Simulation summary

zinc-blende indium monophosphide, interstitial fluorine, charge state -1 | HSE06 hybrid DFT | distance from F to In (the 4 nearest In) 2.42 Å | stretching force constant between F and In (the 4 nearest In) 0.3 eV/Å² | distance from F to P (the 6 nearest P) 3.04 Å | stretching force constant between F and P (the 6 nearest P) 1.5 eV/Å²